Simulation summary

Formula	Space group	System	Theory	Remark	Result
diamond cubic Si	Fd-3m	Sn on Si's site next to interstitial Ni, charge +1, spin 1/2, about Cs symmetry, nucleus: Si with 3 Si at 2.34 to 2.36 Å, 1 Ni at 2.38 Å and 1 Sn at 2.66 Å, 2.38 Å from the atom with the most spin, mean of 2 alike	HSE06	sensitive to the k-mesh	∫(ρ↑ − ρ↓) dV over the atom's Voronoi cell 0.029 electrons; net s-electron spin within the atom's projector augmented-wave sphere -0.001 electrons; net p-electron spin within the atom's projector augmented-wave sphere 0.008 electrons; Nd↑ − Nd↓ in the atom's PAW sphere 0.002 electrons
Ge	-	nitrogen on a lattice site next to a monovacancy, at the measured lattice, charge 0, spin 1/2, about Cs symmetry, nucleus: Ge with 4 Ge at 2.45 to 2.46 Å, 4.13 Å from the atom with the most spin	HSE06	probably depends on the cell's size; sensitive to the k-mesh	∫(ρ↑ − ρ↓) dV over the atom's Voronoi cell 0.036 electrons; net s-electron spin within the atom's projector augmented-wave sphere 0.002 electrons; net p-electron spin within the atom's projector augmented-wave sphere 0.020 electrons; Nd↑ − Nd↓ in the atom's PAW sphere 0.001 electrons
cubic In₂O₃	-	fluorine-on-oxygen substitution next to a zinc-on-indium substitution, charge +1, spin 1/2, on the In site with 6 O at a mean 2.19 Å, about C1 symmetry, nucleus: F with 3 In at 2.18 to 2.35 Å, part of the defect, 3.65 Å from the atom with the most spin	HSE06	-	∫(ρ↑ − ρ↓) dV over the atom's Voronoi cell -0.002 electrons; net p-electron spin within the atom's projector augmented-wave sphere -0.001 electrons
monoclinic ZrO₂	P2₁/c, no. 14	magnesium-on-zirconium substitution next to an yttrium-on-zirconium substitution, charge 0, spin 1/2, about C1 symmetry, nucleus: O with 1 O at 1.32 Å, 1 Zr at 2.28 Å and 1 Y at 2.40 Å, 1.32 Å from the atom with the most spin	r2SCAN on HSE06 geometries	-	∫(ρ↑ − ρ↓) dV over the atom's Voronoi cell 0.379 electrons
4H-SiC	P63mc	S on C's site next to Ti on Si's site, 4H polytype, charge 0, spin 1, on the quasi-cubic site of C and the quasi-cubic site of Si, about C3v symmetry, nucleus: Ti with 4 C at 2.05 to 2.50 Å and 1 S at 2.31 Å, part of the defect and with the most spin	DD-PBE0 on HSE06 geometries	-	∫(ρ↑ − ρ↓) dV over the atom's Voronoi cell 1.169 electrons
ZrHfO₄	Pc, no. 7	tungsten-on-hafnium substitution, polar orthorhombic phase, Hf and Zr in alternate (001) planes, charge +1, spin 1/2, about C1 symmetry, nucleus: W with 7 O at 1.93 to 2.21 Å, part of the defect and with the most spin	DD-PBE0 on HSE06 geometries	-	∫(ρ↑ − ρ↓) dV over the atom's Voronoi cell 0.744 electrons
baddeleyite-type HfO₂	-	lutetium-on-hafnium substitution next to a tungsten-on-hafnium substitution, charge 0, spin 1/2, about C1 symmetry, nucleus: Lu with 7 O at 2.14 to 2.33 Å, part of the defect, 3.3 Å from the atom with the most spin	PBEsol on HSE06 geometries	-	∫(ρ↑ − ρ↓) dV over the atom's Voronoi cell 0.001 electrons
GaN	-	aluminum-on-gallium substitution next to a manganese-on-gallium substitution, charge 0, spin 2, about Cs symmetry, nucleus: Mn with 4 N at 1.95 to 2.02 Å, part of the defect and with the most spin	HSE06	-	∫(ρ↑ − ρ↓) dV over the atom's Voronoi cell 3.820 electrons; net s-electron spin within the atom's projector augmented-wave sphere 0.025 electrons; net p-electron spin within the atom's projector augmented-wave sphere 0.056 electrons; Nd↑ − Nd↓ in the atom's PAW sphere 3.647 electrons